First-principles data

| crystal | space group | system | method | remark | result |
|---|---|---|---|---|---|
| YRh2Zn3 | P6/mmm | neutral Rh-site vacancy (V_Rh), cell size N_atoms = 36 | GAM | - | electronic density of states near the Fermi level (within about 0.4 eV) 0.641 states/eV per atom |
| Mg4Ag5AuInHg | P2/m | - | r2SCAN | - | electronic density of states near the Fermi level (within about 0.4 eV) 0.233 states/eV per atom; excess enthalpy over a mechanical mixture of P2/m Mg4Ag6InHg and P2/m Mg4Au6InHg -2.488 meV atom⁻¹ |
| Ti4Rh3 | R-3 | neutral Ti antisite on the Rh site (Ti_Rh), cell size N_atoms = 28 | optB88-vdW | - | electronic density of states near the Fermi level (within about 0.4 eV) 1.039 states/eV per atom |
| B20 nickel monosilicide | P213 | - | LDA | - | electronic density of states near the Fermi level (within about 0.4 eV) 0.356 states/eV per atom |
| MgLa2Ge2 | P4/mbm | neutral La interstitial, 30-atom cell | rev-vdW-DF2 | - | electronic density of states near the Fermi level (within about 0.4 eV) 0.473 states/eV per atom |
| Pt9Pd2Zn | P4/mmm | neutral Pt-site vacancy (V_Pt) (site 3 of 4), cell size N_atoms = 48 | r2SCAN | - | electronic density of states near the Fermi level (within about 0.4 eV) 1.140 states/eV per atom |
| HfPdZn2 | F-43m | neutral Zn-site vacancy (V_Zn) (next to 4 Pd and 4 Zn), cell size N_atoms = 32 | PBEsol | - | electronic density of states near the Fermi level (within about 0.4 eV) 0.444 states/eV per atom |
| IrAlO4 | I41md | - | HSE06 | - | electronic density of states near the Fermi level (within about 0.4 eV) 0.161 states/eV per atom |
| Mg7Sc | I4/mmm | neutral Sc antisite on the Mg site (Sc_Mg) (next to 10 Mg and 2 Sc), cell size N_atoms = 72 | r2SCAN+rVV10 | - | electronic density of states near the Fermi level (within about 0.4 eV) 0.535 states/eV per atom |
| ordered Si3.5Ge1.5C2 | P1 | neutral C-site vacancy (V_C) (site 2 of 4), cell size N_atoms = 28 | r2SCAN+SOC | - | electronic density of states near the Fermi level (within about 0.4 eV) 0.117 states/eV per atom |
| La2ZnN2 | I4/mmm | C at the N position (C_N), site fraction 1/10 | HSE06 | doubtful: the cells may differ in a second way, such as a distortion that only some of them made, so their differences needn't come from the stated change | electronic density of states near the Fermi level (within about 0.4 eV) 0.204 states/eV per atom |
| MgY2N | P63/mmc | - | optB88-vdW | - | electronic density of states near the Fermi level (within about 0.4 eV) 0.850 states/eV per atom |
| δ-molybdenum mononitride | P63mc | Ag at the Mo position (Ag_Mo) (site 1 of 2), site fraction 1/16 | LDA | - | electronic density of states near the Fermi level (within about 0.4 eV) 0.418 states/eV per atom |
| NbCo7 | Fm-3m | neutral Co-on-Nb antisite, 32-atom cell | PBEsol | - | electronic density of states near the Fermi level (within about 0.4 eV) 1.190 states/eV per atom; spin polarisation in the vicinity of the Fermi level -45.60 %; net spin magnetisation per cell 37.74 Bohr magnetons; largest atomic spin magnetic moment 1.769 Bohr magnetons |
| TaW3GeSi7 | P4mm | Nb substituting for W (next to 10 Si), 8.33% Nb | rev-vdW-DF2 | - | electronic density of states near the Fermi level (within about 0.4 eV) 0.232 states/eV per atom |
| ZrV2SnSe8 | P2/m | - | LDA | - | electronic density of states near the Fermi level (within about 0.4 eV) 0.658 states/eV per atom; spin polarisation in the vicinity of the Fermi level 56.48 %; largest atomic spin magnetic moment 1.377 Bohr magnetons |
| Sr2Au4Ge3As | C222 | - | r2SCAN | - | electronic density of states near the Fermi level (within about 0.4 eV) 0.363 states/eV per atom |
| YSi3 | I4/mmm | Sc at the Y position (Sc_Y) (17-fold site), site fraction 1/8 | PBEsol+SOC | - | electronic density of states near the Fermi level (within about 0.4 eV) 0.380 states/eV per atom |
| Y2PTe | R3m | - | LDA (VWN) | - | electronic density of states near the Fermi level (within about 0.4 eV) 0.438 states/eV per atom |
| Sb4AsTe7 | P-3m1 | Si at the As position (Si_As), site fraction 1/4 | BEEF-vdW | - | electronic density of states near the Fermi level (within about 0.4 eV) 0.334 states/eV per atom |
| Co2AlSi2 | P-3m1 | - | rSCAN | - | electronic density of states near the Fermi level (within about 0.4 eV) 0.322 states/eV per atom |
| Co4PdNi | P-6m2 | neutral Pd-site vacancy (V_Pd), cell size N_atoms = 54 | r2SCAN | - | electronic density of states near the Fermi level (within about 0.4 eV) 0.706 states/eV per atom; spin polarisation in the vicinity of the Fermi level -59.03 %; largest atomic spin magnetic moment 2.002 Bohr magnetons |
| NaHfZr2O6 | Cm | - | PBEsol | - | electronic density of states near the Fermi level (within about 0.4 eV) 0.312 states/eV per atom |
| Sn5C3Ge2 | P3m1 | neutral Sn-site vacancy (V_Sn) (site 1 of 5), cell size N_atoms = 30 | optB88-vdW | - | electronic density of states near the Fermi level (within about 0.4 eV) 0.261 states/eV per atom |